First-principles data

crystal  space group  method  remark  magnetic moment per atom [μ_B/atom]
CuSbSeBr2  No. 62  HSE06+D3  -  0.00
ordered Zr0.5Ti0.5Al2  No. 186  DFT (r2SCAN)  -  0.00
LiCrVO4F  No. 2  PBE+U  -  0.00
Rb4Sn3Br12  No. 148  r2SCAN+rVV10  -  0.00
KReO4  I41/amd  r2SCAN+rVV10  -  0.00
Sc5NiSn3  No. 193  DFT (r2SCAN)  -  0.00
Ba3BiAs  Pnma  DFT (r2SCAN)  -  0.00
BeF2  No. 122  DFT (r2SCAN)  -  0.00
Ca2FeRhO6  No. 14  r2SCAN+U  the magnetic order is undecided  0.00
Li3Fe5Mo2O10  No. 2  r2SCAN+U  -  0.00
NaBi3O4Cl2  No. 38  r2SCANh  -  0.00
PaBO4  I41/amd  DFT (r2SCAN)  -  0.00